First-principles data

C5FeSe5 (C2/c, No. 15)
functional: DFT-HSE06
calculated E_gap: 2.26 eV

Hf2Rh6C (Fm-3m)
functional: vdW-DF-cx
calculated E_gap: 0.00 eV